DFT results

According to HSE06 on r²SCAN geometries, an In atom (bonded to 5 O; to 6 O without the defect; 3.91 Å from the defect) at interstitial H (charge +1; as a hydroxyl; nearest metals In at 2.5 Å, In at 2.6 Å, In at 2.7 Å, Ga at 2.8 Å and Ga at 2.8 Å) in a-InGaO (In:Ga = 1:1) (remark: such values missed their lab check, which had only other elements; a learned potential made the glass; includes a lasting rearrangement of the glass) has a C_Q(¹¹⁵In) of 329 MHz.
At the rev-vdW-DF2 level, dissociation of adsorbed cyclo[CH(O)CHCH₂CH₂CHCH] into cyclo[CH(O)CHCHCH₂CHCH]* and H* on Rh(100) (remark: this method missed its lab check) shows an intrinsic activation energy of the surface step, from the adsorbed reactant of 0.20 eV.
According to ωB97M-V//ωB97X-D3(BJ), the gas-phase dissociative ionization e⁻ + TeH(NEt2) → Te(NEt2)⁺ + H + 2 e⁻ (remark: not checked against measurements; a ground state's spin is unsure; spin-contaminated) has a thermodynamic threshold energy at 0 K of 9.82 eV.
According to DFT-HSE06, an added F atom (bonded to 1 Si at 1.60 Å; 0.7 Å into the amorphous SiO2 from the Si/SiO2 interface at the channel's upper face) at a Si dangling bond (backed by two Si and one O) with added F (charge 0; 0.1 Å into the amorphous SiO2 from the Si/SiO2 interface at the channel's upper face) in a stack of Si(001)/SiO₂/HfO₂ structure with lanthanum incorporated in the gate dielectric (remark: one small model of the interface) has an IAO partial charge on F in the ground state of -0.54 e.
At the DFT-r2SCAN level, an ordered alloy with B on 1 of 8 Ga sites in GaN (space group P6₃mc) (wurtzite phase, neutral Ga₇BN₈ cell with P3m1 symmetry, under uniaxial tensile stress in the [0001] direction) shows a length of the most stretched B–N bond at 0% tensile strain of 1.603 Å, a length of the most stretched B–N bond at 1% tensile strain of 1.618 Å, a length of the most stretched B–N bond at 2.5% tensile strain of 1.645 Å, a length of the most stretched B–N bond at 5% tensile strain of 1.700 Å, a length of the most stretched B–N bond at 6.2% tensile strain of 1.757 Å and a length of the most stretched B–N bond at 7.5% tensile strain of 1.818 Å.
According to harmonic transition-state theory on RPBE//rev-vdW-DF2, the reaction Al(CH₃)₃* → Al(CH₃)₂* + CH₃* on Al/Ir-terminated IrAl(110) precovered with 9.8 F per nm² (periodic surface cell of 1.02 square nanometres) (remark: the surface itself rearranges; the layer rearranges into a higher form than its reference, and a lower one may exist; an adsorbed state may be short-lived; it may split as it lands; the layer has a lower arrangement that the search missed; the search may have missed a lower arrangement of the layer; may include a further rebuilding of the surface; an earlier saddle may be higher) has a log10(k_1/s⁻¹), forward step, T = 200 °C of 11.6, a log10(k_1/s⁻¹), forward step, T = 300 °C of 11.8 and a log10(k_1/s⁻¹), forward step, T = 400 °C of 11.9.
At the HISS level, a V_O complex with 2 N replacing 2 neighboring O, near the a-HfO₂/a-InGaZn₄O₇ interface (depth in a-HfO₂ = 0.2 Å, relative to interface 1) (remark: one site in one model; the glass itself may hold the carrier; involves a charge at which two N have bonded as N2 or its anion; the defect moves or rebonds away from this site; its depth differs with its charge; the same calculation in HSE06 missed its lab check) shows a Fermi level above the amorphous InGaZn₄O₇ VBM at which charge states +6 and +5 have equal formation energy of 2.94 eV and a Fermi level above the amorphous InGaZn₄O₇ VBM at which charge states +5 and 0 have equal formation energy of 3.12 eV.
According to r²SCAN-D4/SMD//B3LYP-D4, Si–O bond hydrolysis of Si(SiH₃)₃–OH (Si cluster model) in water (associative route in pure H₂O, 3 explicit waters in addition to the reactants) (remark: this method missed its lab check; the change with temperature is unreliable) has a lg(k/s⁻¹) per bond from Eyring theory in pure H2O at 80 °C of -2.0 and a lg(k/s⁻¹) per bond from Eyring theory in pure H2O at 160 °C of -0.9.